Computed values

Q: What does GGA-PBE give for Mg2TiSnO6 in R3?
A: The D_calc is 4.650 g/cm^3, the nearest-neighbor distance averaged over all atoms is 1.990 Å, the lattice parameter a is 5.218 Å, the c-axis lattice parameter is 14.14 Å and the average Ti-site bond length (6 nearest neighbors) is 2.009 Å.

Task: estimate the GGA-PBEsol result for Hf2TiNb2N5 in R3m.
Answer: D_calc 10.34 g/cm^3, nearest-neighbor distance averaged over all atoms 2.181 Å, lattice parameter a 3.107 Å, c-axis lattice parameter 38.08 Å and average Ti-site bond length (6 nearest neighbors) 2.147 Å

As measured, Sr2GaSbO6 (tetragonal, I4/m) has a density of 6.22 g/cm³.
Q: What does GGA-PBEsol give for Sr2GaSbO6 in P4/mcc?
A: The D_calc is 6.234 g/cm^3, the nearest-neighbor distance averaged over all atoms is 2.099 Å, the lattice parameter a is 5.550 Å and the c-axis lattice parameter is 8.004 Å.

Q: What does GGA-PBEsol give for BaSrZrSnO6 in F-43m (+1.5% uniaxial strain along [001])?
A: The D_calc is 6.245 g/cm^3, the nearest-neighbor distance averaged over all atoms is 2.227 Å, the minimum first-shell coordination distance d_min of Zr is 2.063 Å, the largest Zr–ligand distance in the first coordination shell is 2.096 Å and the avg. transverse strain εT is -0.321 %.

Task: estimate the GGA-PBEsol result for In2AgF3 in P-3m1.
Answer: D_calc 6.375 g/cm^3, nearest-neighbor distance averaged over all atoms 2.580 Å, lattice parameter a 3.961 Å, c-axis lattice parameter 7.562 Å and average In-site bond length (6 nearest neighbors) 2.679 Å

Task: estimate the PBE+D3(BJ) result for ordered AlTe0.5Se0.5 in R3m.
Answer: D_calc 3.941 g/cm^3, nearest-neighbor distance averaged over all atoms 2.550 Å, lattice parameter a 3.904 Å and average Al-site bond length (4 nearest neighbors) 2.565 Å

Q: What does GGA-PBEsol give for AgInCu in Imm2?
A: The D_calc is 9.623 g/cm^3, the nearest-neighbor distance averaged over all atoms is 2.715 Å, the lattice parameter a is 3.250 Å and the average Cu-site bond length (12 nearest neighbors) is 2.888 Å.

Task: estimate the GGA-PBEsol result for ordered MgSn0.5Si0.5As2 in I-4.
Answer: D_calc 4.048 g/cm^3, nearest-neighbor distance averaged over all atoms 2.454 Å, lattice parameter a 5.996 Å, c-axis lattice parameter 11.30 Å and average first-shell bond length around the As site 2.357 Å